First-principles data

According to MACE-MPA-0 (machine-learned potential), cubic CdTe (uniaxial strain ε = +0.8% along [001]) has a frequency of the lowest Γ-point optical mode (negative values denote imaginary frequencies) of 123.0 cm^-1.
At the SevenNet-0 (machine-learned potential) level, CdRuPBi (space group R3m) (remark: doubtful: it relaxed to a cell whose proportions differ from the given one's by over 8%) shows a heat of formation of -0.1 eV per atom.
At the r2SCAN level, monoclinic Ge4Si5C5 (space group No. 8) shows a min. Si–1NN distance of 1.919 Å and a first-shell Si bond distance (max.) of 2.347 Å.
According to PBE, tetragonal Co2Cu2AsSb (space group No. 99) (uniaxial strain ε = +1.5% along [110]) has a mean atomic volume of 15 Å3/atom.